Calculated properties

crystal & case & theory & remark & transition level above valence band of 4H-SiC (+2/+1) [eV] & transition level above valence band of 4H-SiC (+1/0) [eV] & transition level above valence band of 4H-SiC (0/-1) [eV] \\
\hline
Si vacancy near the interface of SiO2 on 4H-SiC(11-20) & at a depth of 3.8 Å in the 4H-SiC from interface 2, site bound to 4 C & r2SCAN meta-GGA & one site in one model; the defect moves or rebonds away from this site; the same calculation in HSE06 missed its lab check & 0.88 & 1.64 & 1.20 \\